Mo (110), bare, reaction SiH2(NEt2)2 → C8H21N2Si* + H* (by C-H scission; SiH2(NEt2)2 = bis(diethylamino)silane) at a full inhibitor layer of aniline (bound by aniline → C6H6N* + ½ H2; 2.6 per nm²), 1.54 nm² cell
functional: optB88-vdW//r2SCAN+rVV10
remark: not checked against measurements
ETS relative to the separated reactants: 1.92 eV
barrier height measured from the adsorbed state: 2.84 eV
inhibitor-induced shift in transition-state energy (inhibited minus uninhibited surface, each at its best site): 4.35 eV
reaction energy to the adsorbed products, relative to the separated reactants: 1.64 eV

gaseous Au(CO)⁻, singlet, anion of: carbonylgold
functional: ωB97X-D3(BJ)
harmonic frequency 1 of 3 (lowest to highest): 47 cm^-1
harmonic frequency 2 of 3 (lowest to highest): 226 cm^-1
harmonic frequency 3 of 3 (lowest to highest): 2105 cm^-1

gas-phase HfH2F fragmenting into HfH2 and atomic fluorine
functional: B2GP-PLYP-D3(BJ)//ωB97X-D3(BJ)
remark: not checked against measurements; a structure keeps a stray imaginary mode
ΔE_diss(0 K): 7.15 eV

surface dissociation step CHNH* + * → CNH* + H* on Al/Rh-terminated RhAl(110)
functional: rev-vdW-DF2
d(C–H) at the transition state for the bond being cleaved: 1.57 Å
ν_imag of the transition state (magnitude, slab frozen): 782 cm^-1
Q_ads^TS (Bader, net): -0.70 e
ZPE(TS) − ZPE(reactant state): -0.17 eV

bare amorphous InGaZnO4, etch step CHF3(g) → CHF2 (on 1 O) + F (on 1 Ga) (CHF3 breaking its C-F bond), 1.16 nm² cell
functional: r2SCAN+rVV10
remark: one patch of a glass that a learned potential made
QTAIM charge of the reacting O atom in the transition state: -1.23 e
QTAIM charge of the reacting Ga atom in the transition state: 1.99 e
QTAIM charge of the reacting C atom in the transition state: 1.71 e
QTAIM charge of the reacting F atom in the transition state: -0.74 e

iron–cesium neutral-atom pair in isolation, lowest electronic state found, head-on collision, by centre-of-mass energy
functional: scalar-relativistic ωB97M-V
remark: not checked against measurements
r_min at 1000 eV: 0.624 Å
r_min at 3000 eV: 0.4484 Å

bcc Mo(110) / fluorite AuAl2(110) junction, listed from the bottom up, matched at 4:1 surface cells, strained by up to 2.4%, close-packed rows parallel
functional: r²SCAN
remark: an idealized interface
interface interlayer spacing, Mo below, AuAl2 above: 2.26 Å
nearest-neighbour Mo–Al distance from the lower Mo to the upper AuAl2: 2.71 Å
nearest-neighbour Mo–Au distance from the lower Mo to the upper AuAl2: 2.79 Å

vacancy-compensated Zn-doped wurtzite Al0.67Sc0.33N (Zn on 12.5% of cation sites, vacancies on 4.17% of N sites), stress-free, one quasi-random Al26Sc16Zn6N46 cell
functional: r²SCAN
remark: the same calculation in r2SCAN+rVV10 missed its lab check
thickness-mode electromechanical coupling coefficient kt²: 20.2 %

amorphous oxide of In and Zn in the atomic ratio 1:5, O atom (bonded to 1 In and 3 Zn; 3.03 Å from the defect) at an O vacancy holding one H (charge +1; as H on metal; the missing O was bonded to 1 In and 4 Zn; nearest metals Zn at 1.8 Å, Zn at 2.2 Å, In at 2.2 Å, Zn at 2.6 Å and Zn at 2.7 Å)
functional: r²SCAN
remark: such values missed their lab check; a learned potential made the glass
C_Q (e²qQ/h) of ¹⁷O: 1.89 MHz
quadrupolar asymmetry parameter ηQ: 0.80

reaction Sc(Me-amd)3(g) + 3 AlH3(N(CH3)3)(g) → Al3Sc(s) + 3 N(CH3)3(g) + 3 CH3CHNCH3(g) + 3 HCN(g) + 6 H2(g), Me-amd: N,N'-dimethylacetamidinate
functional: r2SCAN+rVV10//rev-vdW-DF2
remark: this method missed its lab check, putting depositions too far uphill
reaction energy (electronic): 9.01 eV
reaction free energy at 200 °C with each gas at 1 bar: 1.03 eV
reaction free energy at 300 °C with each gas at 1 bar: -0.44 eV
reaction free energy at 400 °C with each gas at 1 bar: -1.90 eV

gaseous CaI, name: calcium monoiodide
functional: CCSD(T)//ωB97X-D3(BJ)
remark: not checked against measurements; probably a little low, as the bonds to iodine come out too short
vertical EA: 1.31 eV
anion vertical detachment energy: 1.39 eV

first transition state in the aqueous cleavage of the Ga-N bond of Ga(OH)2(H2O)-NHGa(OH)2(H2O) (a cluster model of GaN) by HF2⁻ with NH4⁺, 3 further explicit waters, etchant at 1 mol/L, its parts already together, a path on which the metal first binds the new group; at this point: Ga-F forms
functional: B3LYP-D4/C-PCM
internuclear distance of the scissile Ga–N bond to the leaving group: 1.958 Å
modulus of the imaginary frequency ωi: 116 cm^-1
r(Ga–F, forming): 2.479 Å
angle between the forming bond and the leaving-group bond: 80 °

the reaction SiCl2I2* → SiCl2I* + I* on Si-terminated tetragonal MoSi2(112)
functional: r2SCAN+rVV10//rev-vdW-DF2
remark: not checked against measurements; an adsorbate has partly split
ΔE of reaction with adsorbates at infinite separation: -1.64 eV

Mn_6 on clean GaN(10-10), lowest form found, unreacted with the surface
functional: HSE06+D3(BJ)//r2SCAN+rVV10
remark: the same calculation in r2SCAN+rVV10 missed its lab check; a larger cell may hold a lower, longer shape; the flat form isn't level
energy gain per atom on clustering of isolated adatoms (positive if clustering is favorable): 0.31 eV
cluster binding energy per atom with respect to atoms in vacuum (> 0 if bound): 2.55 eV
binding energy relative to separate adsorbed clusters of 4 and 2 atoms (positive if bound): 1.16 eV

wurtzite GaN with Y on 8.33% of the cation sites, (0001) film at 0% biaxial strain, one quasi-random Ga44Y4N48 cell, single domain
functional: r²SCAN
remark: the same calculation in r2SCAN+rVV10 missed its lab check
effective piezoelectric coefficient d33,f of a clamped film along the film normal: 3.23 pm/V

OH-terminated α-cristobalite SiO2(101) with 4.9 OH nm⁻² as single silanols, reaction O-GaMe2* + NH2 → O-GaMe(CH2)* + NH3 (hydrogen abstraction by a radical; following O-H* + GaMe3 → O-GaMe2* + CH4; the grafted Ga is bonded to one O and one OH of the surface), 1.63 nm² cell
functional: HSE06-D3(BJ)//r2SCAN+rVV10
remark: not checked against measurements; a lower path may exist; depends by tenths of an eV on whether the radical is hydrogen-bonded; depends on whether the radical takes a hydrogen bond
intrinsic activation energy (adsorbed state to transition state): 0.68 eV
TS energy relative to isolated reactants: 0.15 eV
ΔE‡_rev (adsorbed products → TS): 1.11 eV
overall kinetic barrier (largest E_later − E_earlier over all pairs of states, counting desorption): 0.68 eV

amorphous In-Ga-Zn-O (In:Ga:Zn = 2:1:3), Zn atom (bonded to 3 O; to 4 O without the defect; 1.68 Å from the defect) at an O vacancy (charge 0; the missing O was bonded to 2 In and 1 Zn; nearest metals Zn at 1.7 Å, In at 1.9 Å, In at 2.1 Å, In at 3.3 Å and Zn at 3.5 Å)
functional: LAK on r2SCAN geometries
remark: such values missed their lab check; a learned potential made the glass; it may ionize in a larger cell
C_Q(⁶⁷Zn): -20.9 MHz

amorphous In-Ga-Zn-O (In:Ga:Zn = 1:2:1), Zn atom (bonded to 4 O at 1.93 to 2.03 Å), defect-free, quenched sample 3
functional: LAK on r2SCAN geometries
remark: such values missed their lab check; a learned potential made the glass
C_Q(⁶⁷Zn): 18.6 MHz

F⁻ production by DEA to gas-phase PHF2 with PHF as the neutral fragment
functional: CCSD(T)//ωB97X-D3(BJ)
remark: not checked against measurements
thermochemical threshold at 0 K: 1.85 eV

clean (100)-oriented tungsten surface, one impact of a neutral 8 eV He atom, incident along the normal, on a line that passes 1.18 Å from W at the top and 1.79 Å from W at the top, slab at 0 K, at the moment of the greatest force on the projectile
functional: r2SCAN molecular dynamics
remark: one trajectory, not a mean
force F exerted on the projectile: 13.6 eV/Å
projectile–W nearest-neighbor distance: 1.42 Å
projectile position along the inward surface normal, with the highest host atom as zero: -0.70 Å
E_kin,proj: 3.13 eV

amorphous oxide of In and Zn in the atomic ratio 1:3, O atom (of a hydroxyl; neighbours Zn at 2.04 Å (which has 5 O), Zn at 2.10 Å (4 O), In at 2.32 Å (6 O); H at 0.970 Å; 0.97 Å from the defect) at interstitial H (charge +1; as a hydroxyl; nearest metals Zn at 2.4 Å, Zn at 2.4 Å, Zn at 2.4 Å, In at 2.5 Å and In at 2.7 Å), 1 eV broadening, energy scale calibrated to ZnO's measured peak
functional: r2SCAN with half a core hole
remark: not checked against measurements; a learned potential made the glass
O K-edge absorption cross section at the 1st of 2 peaks: 1.23 Mb
O K-edge absorption cross section at the 2nd of 2 peaks: 1.01 Mb

β-silicon nitride (P63/m), P dopant on a Si site next to a N vacancy, charge -3, spin 1/2, on the N site with 3 Si at a mean 1.74 Å, about Cs symmetry, nucleus: Si with 3 N at 1.75 to 1.77 Å and 1 P at 2.16 Å, 2.16 Å from the atom with the most spin, mean of 2 alike
functional: DD-PBE0 on HSE06 geometries
remark: its atoms moved far from the named sites; the isotropic part lacks core polarization
²⁹Si Fermi contact term: 5.08 MHz
silicon-29 dipolar hyperfine coupling constant (A∥ − A_iso)/2: -3.92 MHz

wurtzite Al0.67Sc0.33N with 4.17% La on the cation sublattice, stress-free, one quasi-random Al30Sc16La2N48 cell
functional: DFT-LDA
remark: the same calculation in HSE06 missed its lab check
calculated VBM–CBM gap (counting any defect levels): 2.76 eV

Ta_4 on clean AlN(10-10), unreacted with the surface
functional: r2SCAN+rVV10
remark: this method missed its lab check; the program warned about an electronic state; the flat form isn't level
energy of the heaped or upright form less the flat-lying form: 1.09 eV

gas-phase dissociation pyridazine → C4H3N2 (SMILES [c]1ccnnc1) + H
functional: PBE0-D3(BJ)//ωB97X-D3(BJ)
remark: not checked against measurements
ΔE_diss(0 K): 4.60 eV

amorphous In-Ga-Zn-O (In:Ga:Zn = 2:2:1), O atom (bonded to 1 In and 2 Ga at 1.82 to 2.15 Å), defect-free, quenched sample 5
functional: r²SCAN
remark: such values missed their lab check; a learned potential made the glass
C_Q (e²qQ/h) of ¹⁷O: 5.30 MHz
quadrupolar asymmetry parameter ηQ: 0.39

Co at the Σ9 (221)[1-10] symmetric tilt grain boundary in fcc Cu, substituting for Cu, 1.3 solute atoms per nm²
functional: PBEsol + Landauer transport
remark: the same calculation in r2SCAN missed its lab check on pure metals' clean boundaries; the solute hardly binds there; the solute's site lies off the boundary plane; what a magnetic solute adds depends strongly on the functional; may not be converged
solute-induced increase in specific grain boundary resistance: 0.119 fΩ m²
AR: 0.364 fΩ m²
average reflection probability R: 29.3 %
Landauer–Büttiker conductance per unit area: 0.8052 ×10¹⁵ S/m²

4H-silicon carbide, Pd dopant on a Si site, on the hexagonal site of Si, net spin 0 μB at charge +2 and 1 μB at charge +1
functional: HISS
remark: such values missed their lab check
E(q = +2, Req of q = +1) − E(q = +2, Req of q = +2): 0.30 eV
HR factor, q = +2, starting at the q = +1 geometry: 5.1
effective phonon energy ħΩ in charge state +2, along the +2/+1 configuration coordinate: 50 meV
E(q = +1, Req of q = +2) − E(q = +1, Req of q = +1): 0.33 eV
HR factor, q = +1, starting at the q = +2 geometry: 5.3
effective phonon energy ħΩ in charge state +1, along the +2/+1 configuration coordinate: 52 meV

diamond cubic Si (Fd-3m), Ge on Si's site next to interstitial H, charge 0, spin 1/2, about C3v symmetry, nucleus: Si with 4 Si at 2.36 Å, 4.46 Å from the atom with the most spin, mean of 3 alike
functional: HSE
remark: this charge is never the stable one; probably depends on the cell's size
net spin within the atom's Voronoi cell: 0.004 electrons
s-projected spin magnetization within the atom's PAW sphere: 0.001 electrons

the gas-phase dissociative electron attachment e⁻ + Ru(allyl)Br → Ru(allyl) + Br⁻
functional: B2GP-PLYP-D3(BJ)//ωB97X-D3(BJ)
remark: not checked against measurements
thermochemical threshold at 0 K: 0.35 eV

gaseous GaCl2(OMe), name: dichloro(methoxo)gallium
functional: r2SCAN-D4//ωB97X-D3(BJ)
remark: not checked against measurements
IE_v: 10.37 eV
adiabatic IP: 9.82 eV
vertical EA: 0.23 eV
electron affinity E(optimized neutral) − E(optimized anion): 1.62 eV
anion vertical detachment energy: 3.12 eV

Rh(Me-amd)(CO)2 adsorbed on Si-terminated MnP-type RhSi(011) (axes b < a < c), Me-amd: N,N'-dimethylacetamidinate
functional: rev-vdW-DF2
remark: some starts fell apart, so it may be short-lived
Rh–N bond length in the adsorbate: 2.21 Å
maximum Rh–C bond distance in the adsorbate: 2.01 Å
maximum C–O bond distance in the adsorbate: 1.18 Å